Simulation summary

PdAl2F5 [P4/mmm, No. 123]; SevenNet-l3i5 (machine-learned potential); heat of formation: -1.17 eV atom⁻¹